Simulation summary

HSE12 gives TaNb₂WO₆ (tantalum niobium tungsten oxide) (R3) (remark: doubtful: the cell and its end members may not have kept one structure) a mixing energy relative to Nb₃WO₆ and Ta₃WO₆ in the R3 structure of -5.330 meV atom⁻¹.